First-principles data

GGA-PBEsol predicts that pyrochlore lanthanum dititanate (Fd-3m, No. 227) (biaxially strained by +1% in the (001) plane) has a calculated density of 5.728 g/cm3, an average nearest-neighbor distance of 2.060 Å, a minimum first-shell distance around Ti of 1.984 Å, a largest Ti–ligand distance in the first coordination shell of 1.998 Å and an εzz (z normal to the (001) plane) of -0.872 %. In experiments on unstrained La2Ti2O7 (monoclinic layered perovskite, P21), the density is 5.78 g/cm³ (theoretical density from unit cell).

GGA-PBEsol gives Ca3Ga (Fm-3m, No. 225) (P = 2 GPa) a volume per atom of 27.2 Å³ per atom.